Calculated properties

| crystal | space group | case | method | remark | result |
|---|---|---|---|---|---|
| a Si dangling bond (backed by three Si) with added NH2 near the interface of HfO2 on Si(001) | - | 0.6 Å into the Si from interface 1, the upper (001) face of Si against HfO2 | HSE06 hybrid DFT | one site in one model; a nearby site is lower; a lower state of another sort isn't counted; the site was built around H, so may be tight; a lower structure may be missing; the passivant also bonds to other atoms; not checked against measurements | binding energy (positive if bound) relative to a free NH2 radical (Fermi level at the VBM of Si) 3.13 eV |
| dititanium carbide | Fd-3m | r2SCAN-optimized geometry | PBEsol + Boltzmann transport with a constant relaxation time | the same calculation in r2SCAN missed its lab check on Hall coefficients for a constant mean free path | ordinary RH (295 K, B → 0) 2.87 ×10⁻¹⁰ m³/C |
| polar dissociation of an isolated Al(O)H molecule to AlH⁺ and O⁻ by electron impact | - | - | r2SCAN-D4//ωB97X-D3(BJ) | not checked against measurements | thermochemical reaction threshold ΔE(0 K) 11.94 eV |
| AlClF adsorbed on the Al-terminated RuAl(100) surface | - | - | rev-vdW-DF2 | - | net Bader charge of the adsorbate -1.12 e; work-function difference between the surface with and without the adsorbate, one adsorbate per 1.07 nm² 0.55 eV; highest adsorbate normal-mode frequency (harmonic approximation) 428 cm⁻¹ |
| O at an interstitial site in a-Ga2O3 | - | site geometry at q = 0: peroxide, O(1)–Ga 1.95, 2.01 Å, O(2)–Ga 2.02, 2.13 Å, EF = EC, ½O2 reference | DD-PBE0 | a learned potential made the glass; not checked against measurements, and a related check on crystals missed; one site in one model | ΔEf (charge 0) 1.32 eV; ΔEf (charge -2) -2.73 eV |
| gallium arsenide | F-43m | twinned slab bounded by two (111) twin boundaries three interplanar spacings apart, interface pair recurring every 59 Å | HSE06 on r2SCAN geometries | not checked against measurements | calculated band gap of the perfect crystal 1.354 eV |
| ordered Sc0.125Al0.875N | Cm | Ni at the Al position (Ni_Al), ordered alloy, Wyckoff position 2a, neighbors: 4 N, mean distance 1.91 Å, optimal growth conditions for incorporation on this site, element-referenced chemical potentials Ni: 0 eV, Al: -2.23 eV | r2SCAN with HSE06 band edges | the host itself is unstable; the chemical potentials are unsure; the defect may not keep this charge in a larger cell; an unsure finite-size correction; not checked against measurements | defect formation energy of the +4 charge state for EF at the valence band edge 1.68 eV |
| SiF4 on the fully Si–CH3 terminated Si(111) surface | - | non-dissociative adsorption, θ = 0.87 nm⁻² | r2SCAN+rVV10 | not checked against measurements | adsorption energy, defined as E(adsorbate/surface) − E(surface) − E(free adsorbate) -0.22 eV |
| 2H-molybdenum disulfide | - | N at the S position (N_S) | r2SCAN+rVV10 with HSE06 band edges | may be too deep; only probably shallow; this method missed its lab check | (0/1-) level relative to the valence band maximum 0.14 eV; (0/1-) level's depth below the conduction band minimum 1.33 eV |
| OH/Cl/Si0.5Ge0.5(100)-(2×1) with 1 ML Cl, i.e. one Cl per surface dimer atom | - | non-dissociative adsorption, θ = 0.82 nm⁻² | ωB97M-V//r2SCAN+rVV10 | not checked against measurements; one random arrangement of the alloy; a bond of the surface opens | adsorption energy, defined as E(adsorbate/surface) − E(surface) − E(free adsorbate) -3.14 eV |
| *SiH4 → *SiH3 + *H on Mo(110) predosed with fluorine to 10.7 atoms nm⁻² | - | slab area 1.12 × 10⁻¹⁴ cm² per cell | rev-vdW-DF2 | this method missed its lab check on clean surfaces' barriers; the layer rearranges into a higher form than its reference, and a lower one may exist; an adsorbed state may be short-lived; it may split as it lands; the layer has a lower arrangement that the search missed; the top lies below the separated reactants or products | activation energy (Ea) relative to the adsorbed reactant state -0.06 eV |
| amorphous InGaZnO4 of low density (4.75 g/cm³) | - | O atom (bonded to 1 In and 2 Ga; 3.26 Å from the defect) at interstitial H (charge +1; as a hydroxyl; nearest metals Ga at 2.6 Å, In at 2.8 Å, Ga at 2.9 Å, Zn at 3.0 Å and Zn at 3.4 Å) | LAK on r2SCAN geometries | such values missed their lab check; a learned potential made the glass | ¹⁷O C_Q -5.06 MHz |
| monoclinic hafnium oxide | - | Cu at the Hf position (Cu_Hf), M_tot = 2 μ_B at q = +1, M_tot = 1 μ_B at q = 0 | DD-r2SCAN | the same atoms are lower as another defect; the spin is unsure; the host also self-traps holes; from an extrapolated curve; such barriers missed their lab check, and real ones can be far lower | classical hole trapping barrier from configuration-coordinate potential energy curves, defect charge 0 before capture 0.01 eV; Eb (Marcus), hole capture, q = 0 0.01 eV |
| LaF3(0001) slab | - | reaction La(acac)3* → La vacancy + La(acac)3(g) at a top La atom (originally bonded to 9 F), periodic surface cell, 1.33 nm² in area | ωB97M-V//r2SCAN+rVV10 | not checked against measurements; a state may be metastable | E_des of the etch product 5.38 eV |
| Au3In2 | P-3m1 | r2SCAN structure | r2SCAN+SOC + Boltzmann transport with a constant mean free path | the same calculation in r2SCAN missed its lab check; the lattice has imaginary phonons at 295 K in one or more functionals | initial slope dρ_H/dB of the ordinary Hall resistivity for B ∥ a at 295 K (negative if electron-like) 0.820 ×10⁻¹⁰ m³/C; ordinary Hall resistivity per unit field ρH/B at 295 K for weak B along c (negative for electron-like conduction) 1.01 ×10⁻¹⁰ m³/C; orientation-averaged normal Hall coefficient at 295 K (low field, negative for n-type conduction) 0.882 ×10⁻¹⁰ m³/C |
| the aqueous reaction Si(OCH3)(OSiH3)3 + H2O → Si(OH)(OCH3)(OSiH3)2 + SiH3(OH) | - | undissociated molecules at 1 mol/L in pure water, no explicit solvent | ωB97M-V/SMD//B3LYP-D4 | checked against only a few measurements | reaction Gibbs energy ΔrG at 25 °C 5.5 kJ mol⁻¹; electronic reaction energy ΔE 20.3 kJ mol⁻¹ |
| SiH2I2* dissociation to SiH2I* + I* on Si-terminated PtSi(011) (cell axes ordered b < a < c) | - | - | RPBE//rev-vdW-DF2 | the reactant is unbound in this method, so this means little | activation energy (Ea) relative to the adsorbed reactant state 0.14 eV |
| D022 Al3Nb(112) with a flat, clean surface | - | (1×1) surface cell | PBEsol + Boltzmann transport | the same calculation in r2SCAN missed its lab check on pure metals | non-specularity 1 − p of electron scattering (0 if specular) 0.714; direction-averaged (ρ − ρ_bulk)·d per surface of a thick film 104.39 μΩ cm nm; surface-scattering contribution to the resistivity–thickness product per surface, thick-film limit, current along [11-1] 157.67 μΩ cm nm; surface-scattering contribution to the resistivity–thickness product per surface, thick-film limit, current along [1-10] 51.33 μΩ cm nm; non-specularity 1 − p of electron scattering, unrelaxed geometry (0 if specular) 0.705; slope of film resistivity versus inverse thickness per surface, thick-film limit, if surface scattering were fully diffuse 146.17 μΩ cm nm |
| Ru(0001) with 1 ML of H in fcc sites | - | O atom (in C9H24NO3Si, which has no bond to the surface; bonded to C and Si; one of 3 alike) of reacted (3-aminopropyl)triethoxysilane (turned into C9H24NO3Si (with H from the slab, with no bond to the surface)), adsorbed at an areal density of 0.63/nm² | r2SCAN on r2SCAN+rVV10 geometries | other products may be lower; the hole is probably overscreened in this small cell | Bader charge of O with the core hole (hole charge included) -0.81 e; change in adsorbate Bader electron population from the ground state to the core-hole state (overestimates electron transfer) 0.37 |
| Sc,Nb-codoped polar orthorhombic Hf0.5Zr0.5O2 (Pca2₁) with 12.5% Sc and 12.5% Nb on the cation sites | - | fully relaxed, single Hf12Zr12Sc4Nb4O64 SQS | HSE06 hybrid DFT | - | orientationally averaged static dielectric constant, clamped cell 24.8; low-frequency dielectric constant along [100], the long axis, at constant strain 21.2; ε22(0), electronic plus ionic, at fixed strain 26.8; ε33^S (static, polar axis c) 26.4 |
| gas-phase dissociative ionization e⁻ + PH2(OMe) → PH2⁺ + OCH3 + 2 e⁻ | - | - | B2GP-PLYP-D3(BJ)//ωB97X-D3(BJ) | not checked against measurements | thermochemical reaction threshold ΔE(0 K) 13.12 eV |
| 4H-silicon carbide | P63mc | B–F defect pair (B_C–F_i), ground-state configuration in each charge state | HSE06 hybrid DFT | not checked against measurements | minimum eigenvalue of the elastic dipole tensor P(q = +2), electron chemical potential at the VBM (positive for a defect that expands the host) 5.8 eV; median eigenvalue of Pij for q = +2 and EF = Ev (positive = lattice expansion) 22.6 eV; largest elastic dipole eigenvalue at charge +2, Fermi energy at the valence-band maximum (positive if the lattice expands) 29.5 eV |
| HN(CH3)2 on the Si-terminated C49-TiSi2(021) surface (a < c < b) | - | - | optB88-vdW//rev-vdW-DF2 | the same calculation in rev-vdW-DF2 missed its lab check | energy of adsorption (negative = exothermic) -1.15 eV; formation energy taking CH4(g), NH3(g) and H2(g) as reference states 0.73 eV |
| process e⁻ + CF3SO3H → SO2(OH)⁻ + CF3 (DEA, gas phase) | - | parent molecule: trifluoromethanesulfonic acid | CCSD(T)//ωB97X-D3(BJ) | not checked against measurements | thermochemical reaction threshold ΔE(0 K) -0.33 eV |
| HfZrO4 | P-1 | Y on Hf's site, an ordered alloy, in the growth that favours it most, with chemical potentials relative to the elements of -8.3 eV for Y and -9.21 eV for Hf | r2SCAN with HSE06 band edges | not checked against measurements | defect formation energy of the +1 charge state for EF at the valence band edge 1.34 eV; defect formation energy of the -1 charge state for EF at the valence band edge 2.74 eV; formation energy for EF in the middle of the band gap 0.05 eV |
| regular network Al-O bond near the interface of a-InGaZn4O7 with an a-Al2O3 overlayer | - | 1.3 Å into the amorphous Al2O3 from interface 2, total charge 0, reaction: Al-O + H2 → Al-H + H-O | r2SCAN meta-GGA | one path at one site in one model; more than one step, with one saddle converged; not checked against measurements | energy of the transition state with respect to the neutral site plus free H2 2.98 eV |
| second transition state in the aqueous cleavage of the Si-H bond of Si(OSiH3)(SiH3)2-H (a cluster model of silicon's native oxide) by OH⁻ | - | 3 further explicit waters, etchant at 1 mol/L, associative path; at this point: Si-H breaks and 2 H transfers | B3LYP-D4/C-PCM | - | d(Si–H) for the bond to the leaving group 2.246 Å; imaginary frequency magnitude 1246 cm⁻¹ |
| brookite TiO2(010) (Pbca, free-standing slab, 8 cation layers) | - | 9.2 x 5.4 x 5.1 Å reference cell for hkl, uncovered surfaces | r2SCAN+rVV10 | not checked against measurements | surface stress along the 5.12 Å cell edge (tensile positive) 0.87 N/m; transverse surface stress (90° to the 5.12 Å cell axis, tensile > 0) -2.13 N/m; unsigned shear surface stress along the cell's 5.12 Å side 0.00 N/m |
| amorphous 1:2:1 indium-gallium-zinc oxide | - | O atom (neighbours Ga at 1.90 Å (which has 4 O), In at 2.15 Å (6 O), In at 2.25 Å (5 O)), quenched sample no. 3, free of defects, convolved with a 1 eV broadening function, energies calibrated on the observed peak of ZnO | r2SCAN with half a core hole | such values missed their lab check; a learned potential made the glass | X-ray absorption onset E_onset at the O K edge (0.25 Mb criterion) 531.71 eV; spectral centroid Ec of the oxygen K-edge absorption in the range 528 to 548 eV 538.35 eV; O K-edge XAS peak position (1st of 3 peaks) 533.6 eV; O K-edge absorption peak energy (2nd of 3 peaks) 538.4 eV; O K-edge absorption peak energy (3rd of 3 peaks) 544.5 eV |
| extra Al atom in OSG (SiCOH) with a CH3:Si ratio of 1:3 | - | total charge +2, EF halfway between the band edges, sample mean over cells with the metal at each cell's lowest-energy site | DD-PBE0 on r2SCAN geometries | not checked against measurements; the glass is a bond-switching model | E_sol (ref. free Al atom) -1.21 eV |
| clean Cu(100) | - | ordered monolayer of the carboxylic acid C11H5F17O2 (R-COOH → RCOO* + ½ H2, R = 1H,1H,2H,2H-perfluorodecyl), 2.63 molecules/nm², 1 per cell | rev-vdW-DF2 | not checked against measurements | energy change per molecule on reaction of the gas with the uncoated surface (negative if energy is released) -1.54 eV; energy change per unit area on reaction of the gas with the uncoated surface (negative if energy is released) -4.1 eV/nm²; Φ_bare 4.81 eV |
| α-cristobalite SiO2(101) with 4.9 single silanols per nm² | - | reaction O-SiH2(NHtBu)* + H → O-SiH2* + tBuNH2 (ligand's removal by a hydrogen atom; following O-H* + SiH2(NHtBu)2 → O-SiH2(NHtBu)* + tBuNH2; the grafted Si is bonded to one O of the surface), 1.63 nm² cell | r2SCAN+rVV10 | not checked against measurements; the saddle covers only part of the step | activation energy from the adsorbed state 0.38 eV; transition-state energy relative to the separated reactants 0.29 eV; Eb,rev referenced to the adsorbed products 0.08 eV; ΔE‡_overall, largest rise from any state to a subsequent one, desorption step included 0.61 eV |